Calculated properties

MoSTe, P_S in a sheet, with 14.3% phosphorus / DFT (PBEsol) / height between the outermost atoms 3.362 Å / mean distance from the doped site to its 3 nearest neighbours 2.398 Å / change in area per atom 1.018 %
NbMoS3Se, Cl_S (site 1 of 3) in a sheet, with 16.7% chlorine / DFT (PBE) / height between the outermost atoms 3.364 Å / mean distance from the doped site to its 3 nearest neighbours 2.527 Å / change in area per atom -0.499 %
Al5Ga3Te4Se4, Al_Ga[0] (next to 1 Al and 3 Se) in a sheet, 32 atoms per supercell / DFT (PBEsol) / height between the outermost atoms 5.015 Å / mean outward shift of the defect site's first shell of neighbours -0.006 Å / largest shift of a host atom 0.070 Å
TiS2, Al substituting for Ti in a sheet, 8.33% Al / DFT (PBEsol) / height between the outermost atoms 2.848 Å / mean distance from the doped site to its 6 nearest neighbours 2.405 Å / change in area per atom 0.021 %
SiP, neutral P vacancy (site 1 of 3) in a sheet, 36-atom cell / DFT (PBEsol) / height between the outermost atoms 4.821 Å / mean outward shift of the defect site's first shell of neighbours -0.164 Å / largest shift of a host atom 0.421 Å
Bi2Sb2SeTe5, neutral Te-on-Bi antisite in a sheet, 20-atom cell / DFT (PBEsol) / height between the outermost atoms 7.407 Å / mean outward shift of the defect site's first shell of neighbours 0.038 Å / largest shift of a host atom 0.454 Å
Zr2TiSe6, V_Ti[0] in a sheet, 36 atoms per supercell / DFT (PBE) / height between the outermost atoms 3.165 Å / mean outward shift of the defect site's first shell of neighbours 0.145 Å / largest shift of a host atom 0.177 Å
brucite-type H2ZnO2, 2D sheet, 4-layer stack / r2SCAN+D3(BJ) / height between the outermost atoms 17.60 Å / mean spacing of the layers 4.540 Å